DFT results

Compound, Functional, Remark, D(0 K) [eV]
the gas-phase dissociation PCl2(NEt2)⁺ → PCl2 + NEt2⁺ (rearranged), ωB97M-V//ωB97X-D3(BJ), not checked against measurements; the ion is at best metastable, -0.23
gas-phase dissociation InMe(OMe)⁻ → In(OMe)⁻ + CH3, ωB97M-V//ωB97X-D3(BJ), not checked against measurements, 2.29